DFT results

Compound & System & Method & Remark & Result \\
\hline
strontium-doped ZrO₂ in the polar Pca2_1 phase, Sr on 3.12% of cation sites with compensating V_O on 1.56% of O sites & (001) film at +3% biaxial strain, one quasi-random Zr31SrO63 cell, lowest unconstrained path found for polarization reversal in 32 formula units & HSE06 on r²SCAN+rVV10 geometries & not checked against measurements; the path passes a structure below both polar states; its saddle is one of uniform reversal & transition-state energy for polarization switching, relative to the initial polar state 2.9 meV per formula unit \\
the aqueous equilibrium [Ni(H2O)6]²⁺ + CH5N ⇌ [Ni(CH5N)(H2O)5]²⁺ + H2O & ligand, in any protonation state: methylamine & r²SCAN-D4/SMD//B3LYP-D4 with 12 explicit outer waters & the same calculation in ωB97M-V/SMD missed its lab check; the method's mean absolute error on like measurements is 1.9 log units & base-10 logarithm of the binding constant K at 25 °C 5.3 \\